Crystal & Symmetry & System & Functional & Remark & γ$_{surf}$ [J m-2] \\
\hline
La$_{2}$NiGaSi$_{2}$ (lanthanum nickel gallium silicide) & No. 44 & (100) facet, film 8.3 angstroms in thickness & HSE03 & doubtful: it includes the strain energy of another functional's geometry & 1.31 \\
Hf-Mn-Ru compound Hf$_{5}$Mn$_{4}$Ru & No. 123 & (110) facet, film 6.7 angstroms in thickness & MACE-MPA-0 (machine-learned potential) & - & 2.00 \\